| Formula | Symmetry | Functional | Remark | Result |
|---|---|---|---|---|
| Cd₅Pd₅Sr₂ | No. 187 | PET-OMAD-S (machine-learned potential) | without LO-TO splitting | ω_max(Γ) 233 cm^-1 |
| CuIn | P4/mmm | PBE | - | V/N 17.8 Å3/atom |